First-principles data

Compound	System	Functional	Remark	ΔE_ads before reaction (negative if bound) [eV]	ΔE_rxn from the separated reactants to the separated products [eV]	Reaction energy ΔE, separated reactants → separated products, at the most favorable site found [eV]	pre-desorption reaction energy, from separated reactants to adsorbed products [eV]	Energy cost of desorbing the gaseous product from the surface [eV]
a-SiO₂ surface, OH coverage 4.1 nm⁻²	reaction O-H* + SiCl4 → O-SiCl3* + HCl (first ligand exchange), surface cell area 1.45 nm²	ωB97M-V//r2SCAN+rVV10	not checked against measurements; one patch of a glass that a learned potential made	-0.65	-0.38	-0.66	-0.69	0.31